Calculated properties

Calculations on Cl incorporated on the O sublattice (Cl(O)) in orthorhombic calcium diselenite (Pbca) (multiplicity 8, Wyckoff letter c, fractional position 0.1, 0.52, 0.18) with r2SCAN with HSE06 band edges yield a full width at half maximum of the emission band at room temperature for electron capture at charge +1 of 0.73 eV.
Calculations on Co incorporated on the Ba sublattice (Co(Ba)) in rhombohedral BTO with r2SCAN with HSE06 band edges yield a full width at half maximum of the emission band at room temperature for electron capture at charge +1 of 0.63 eV.